DFT results

According to DFT-PBEsol, niobium on the aluminum site in B2 nickel monoaluminide [No. 221] (remark: not checked against measurements) has a defect relaxation volume of 6.6 Å³, a formation energy sensitivity to equibiaxial tensile strain in the (001) plane, ∂E_form/∂ε of -49 meV/% and a formation energy change per unit tensile strain under [100] uniaxial stress of -15 meV/%.

According to HSE06 on r2SCAN geometries, an O atom (bonded to 3 In; 3.08 Å from the defect) (the higher in coupling of 2 such) at an O vacancy holding one H (charge -1; as H on metal; the missing O was bonded to 3 In; nearest metals In at 2.1 Å, In at 2.4 Å, In at 2.5 Å, In at 3.2 Å and In at 3.6 Å) in In2O3 in the amorphous phase (remark: such values missed their lab check; a learned potential made the glass; it may ionize in a larger cell; metals trap two of the electrons, and in HSE06 such forms are almost never as stable as charge +1; includes a lasting rearrangement of the glass) has a ¹⁷O C_Q of 4.15 MHz.

According to rev-vdW-DF2, the NO adsorbate layer on the mixed Mo–N termination of β-Mo2N(001) (supercell area of 1.08 nm²) (remark: not checked against measurements; the surface itself rearranges; lies above a mixture of thinner and denser layers in rev-vdW-DF2) has an average chemisorption or physisorption energy per adsorbate at 13.0 per nm², negative if bound of -2.41 eV.

According to transition-state theory on r2SCAN+rVV10, MoCl5 adsorbed on a full inhibitor layer of acetic acid (bound by AcOH → C2H3O2* + ½ H2; 7.2 per nm²), less one molecule per cell, on clean platinum (111) surface (1.67 nm² periodic slab, gas held at 10 Pa) (remark: not checked against measurements; each molecule is taken to wait as the bound ion; the adsorbed precursor is ionized, so this holds only at about one per cell; with estimated vibrations) has a log₁₀ of the equilibrium fractional surface coverage of the undissociated molecule at 400 °C, reactions excluded of -1.6.